DFT results

wurtzite AlN alloyed with Sr and Hf at 25% and 25% of the cation sites, respectively, stress-free, Al₂₄Sr₁₂Hf₁₂N₄₈ SQS supercell, one configuration; r2SCAN+rVV10; volumetric mass density 5.756 g/cm^3; effective polar phonon wavenumber perpendicular to c 461 1/cm; effective frequency of polar phonons polarized along c 400 1/cm
AlCu [C2/m], Cu randomly substituted for Al, 12% of Al sites, equivalent to 6.0 per 100 total lattice sites; DFT-PBEsol; crystallographic density D_x 5.87 g/cm^3; volume dilatation referred to a perfect lattice of as many sites (uncertain by no less than 0.5 percentage points) -1.4 %